Calculated properties

According to r2SCAN, LaAg4Al8 (I4/mmm) has a reflectance at 450 nm of 67 %, a reflectance at 550 nm of 66 %, a reflectance at 633 nm of 66 % and a reflectance at 650 nm of 66 %.
At the r2SCAN level, Ca₃PdCu₈ (No. 160) shows a reflectance at 450 nm of 55 %, a reflectance at 550 nm of 58 %, a reflectance at 633 nm of 59 % and a reflectance at 650 nm of 63 %.
According to r2SCAN, Y₂Pt₄InGe₃ (No. 115) has a reflectance at 450 nm of 41 %, a reflectance at 550 nm of 44 %, a reflectance at 633 nm of 52 % and a reflectance at 650 nm of 52 %.
At the r²SCAN+rVV10 level, Ba2Sr4As3O2 (I4/mmm) shows a reflectance at 450 nm of 25 %, a reflectance at 550 nm of 17 %, a reflectance at 633 nm of 16 % and a reflectance at 650 nm of 15 %.
According to r2SCAN, Y2NiIrB2N2 (P-4m2) has a reflectance at 450 nm of 33 %, a reflectance at 550 nm of 36 %, a reflectance at 633 nm of 42 % and a reflectance at 650 nm of 42 %.
According to r2SCAN, NiCu₅ (No. 8) has a reflectance at 450 nm of 60 %, a reflectance at 550 nm of 65 %, a reflectance at 633 nm of 69 % and a reflectance at 650 nm of 69 %.
According to r2SCAN, Mg₂Au₆Zn (No. 136) has a reflectance at 450 nm of 68 %, a reflectance at 550 nm of 79 %, a reflectance at 633 nm of 82 % and a reflectance at 650 nm of 83 %.
At the r2SCAN level, Dy3Cu4Ge4 (Immm) shows a reflectance at 450 nm of 47 %, a reflectance at 550 nm of 43 %, a reflectance at 633 nm of 48 % and a reflectance at 650 nm of 49 %.
At the r2SCAN level, Sr₂Rh₄GeAs₃ (No. 115) shows a reflectance at 450 nm of 43 %, a reflectance at 550 nm of 50 %, a reflectance at 633 nm of 53 % and a reflectance at 650 nm of 54 %.
At the r2SCAN level, SrGa₂AlGe (No. 44) shows a reflectance at 450 nm of 62 %, a reflectance at 550 nm of 62 %, a reflectance at 633 nm of 61 % and a reflectance at 650 nm of 61 %.
According to r²SCAN+rVV10, La₈Bi₄AsTe₃ (No. 166) has a reflectance at 450 nm of 36 %, a reflectance at 550 nm of 34 %, a reflectance at 633 nm of 33 % and a reflectance at 650 nm of 32 %.
According to r2SCAN, VW₅Al₂ (No. 115) has a reflectance at 450 nm of 55 %, a reflectance at 550 nm of 57 %, a reflectance at 633 nm of 56 % and a reflectance at 650 nm of 57 %.
At the r2SCAN level, CaRu2Ge2 (I4/mmm) shows a reflectance at 450 nm of 39 %, a reflectance at 550 nm of 44 %, a reflectance at 633 nm of 44 % and a reflectance at 650 nm of 44 %.
According to r2SCAN, Ca₂PdAlO₆ (No. 14) has a reflectance at 450 nm of 32 %, a reflectance at 550 nm of 26 %, a reflectance at 633 nm of 21 % and a reflectance at 650 nm of 20 %.
According to r2SCAN, YScAl (No. 63) has a reflectance at 450 nm of 54 %, a reflectance at 550 nm of 54 %, a reflectance at 633 nm of 54 % and a reflectance at 650 nm of 54 %.
At the r²SCAN+rVV10 level, BaBi₂CuS₄ (No. 63) shows a reflectance at 450 nm of 48 %, a reflectance at 550 nm of 43 %, a reflectance at 633 nm of 38 % and a reflectance at 650 nm of 38 %.